Calculated properties

Q: What does vdW-DF-cx give for trigonal WPtSe2Te2 (P-3m1, #164)?
A: The computed band gap is 0.00 eV.

Q: What does DFT-HSE06 give for orthorhombic CdZr3O (Cmcm, #63)?
A: The computed band gap is 0.00 eV.

Q: What does HSE06+D3(BJ) give for orthorhombic ErSeI (Pmmn, #59) (remark: not the ground state; doubtful)?
A: The computed band gap is 2.85 eV.

Task: estimate the mBEEF result for trigonal Sr3HfFeRuO9 (P3m1, #156).
Answer: computed band gap 0.00 eV